* Ag<sub>2</sub>CuAl<sub>2</sub> (R3m): PBEsol lattice constant a 2.851 Å, lattice constant c 32.62 Å, density 7.230 g/cm³, mean distance to the nearest neighbour 2.639 Å
* Ge4S2SeTe (Pm), +2% uniaxial strain along [100]: rev-vdW-DF2 theoretical smallest direct gap 0.853 eV